First-principles data

Formula & Symmetry & Theory & Result \\
\hline
K3BaAc2O6 & C2/m & r2SCAN & main component V$_{zz}$ of the EFG tensor at Ba 14.9 ×10²¹ V/m²; Ba-site field-gradient asymmetry parameter 0.24; magnitude of the Ba quadrupole coupling constant 85.0 MHz; maximum barium nuclear quadrupole resonance (NQR) frequency 42.9 MHz; main component V$_{zz}$ of the EFG tensor at Ac 44.7 ×10²¹ V/m²; Ac-site field-gradient asymmetry parameter 0.16 \\
NiAu2InO6 & C2/c & r2SCAN+U & mean net atomic charge of Ni from Bader analysis 1.47 e; mean net atomic charge of Au from Bader analysis 1.23 e; mean net atomic charge of In from Bader analysis 1.99 e; mean net atomic charge of O from Bader analysis -0.99 e \\
WMoS4 & Amm2 & r2SCAN + SOC & VB spin splitting 0.00 meV; SOC-induced conduction-band spin splitting 56 meV \\
Ca$_6$Co(CN$_2$)$_2$N$_3$ & #18 & r2SCAN & m$_h$* (∥ c) 0.75 m0 \\